First-principles data

With RPBE on r2SCAN geometries, we obtain for a Co atom occupying a vanadium lattice site (Co(V)) in AlV2C in P6_3/mmc (remark: not checked against measurements) a solution energy (against bulk Co and bulk V) of 1.52 eV. Calculations on N trapped at a vacancy of Ru in Al3Ru2 in I4/mmm (N next to 5 Al, including the vacancy's formation, N taken from NH3 with release of H2, removed Ru referred to the pure element) with RPBE on rescaled r2SCAN geometries (remark: not checked against measurements) yield a solution energy (without zero-point energy) of 2.93 eV and a solution energy (with zero-point energy from r2SCAN) of 2.53 eV. With r2SCAN, we obtain for O trapped at a vacancy of Al in Al3Ti in I4/mmm (the lowest of the inequivalent Al sites, O next to 2 Al and 2 Ti, including the vacancy's formation, O taken from H2O with release of H2, removed Al referred to the pure element) (remark: not checked against measurements) a solution energy (without zero-point energy) of 1.42 eV and a solution energy (with zero-point energy) of 1.19 eV. Calculations on Cl trapped at a vacancy of Ti in TiSi2 in Fddd (Cl next to 4 Ti and 6 Si, one Si atom moved from its own site to a site of Ti, including the vacancy's formation, Cl taken from HCl with release of H2, removed Ti referred to the pure element) with r2SCAN (remark: not checked against measurements) yield a solution energy (without zero-point energy) of 5.91 eV and a solution energy (with zero-point energy) of 5.90 eV.